Calculated properties

r2SCAN + spin-orbit coupling gives p-type conduction in Ca3SrS4 (Cmmm) a thermopower S with 1e+18 carriers/cm³ at 900 K of 716 μV/K, a thermopower S with 1e+19 carriers/cm³ at 900 K of 518 μV/K, a thermopower S with 1e+20 carriers/cm³ at 900 K of 323 μV/K and a thermopower S with 1e+21 carriers/cm³ at 900 K of 150 μV/K.